Computed values

| Crystal | Space group | Case | Functional | Result |
|---|---|---|---|---|
| Co | P63/mmc | He migration by the interstitial mechanism, ferromagnetic, at the highest saddle for diffusion in three dimensions, He next to 3 Co | RPBE | lower local-mode energy ħω_⊥ of helium transverse to the path (frozen host) 68 meV; energy ħω of the higher of the two He modes transverse to the diffusion path (frozen lattice) 69 meV |
| cubic tantalum carbide | Fm-3m, #225 | one He atom captured by the C monovacancy, He adjacent to 3 Ta and 3 C | DFT-r2SCAN | lowest of the three local vibrational mode energies of He (host atoms fixed) 47 meV; He vibrational energy ħω (middle of three modes, frozen host lattice) 47 meV; highest vibrational mode energy ħω of He (host atoms fixed) 62 meV |
| IrSi | Pnma | He trapped at a vacancy of Ir, He next to 6 Si and 4 Ir | DFT-r2SCAN | lowest of the three local vibrational mode energies of He (host atoms fixed) 48 meV; He vibrational energy ħω (middle of three modes, frozen host lattice) 60 meV; highest vibrational mode energy ħω of He (host atoms fixed) 85 meV |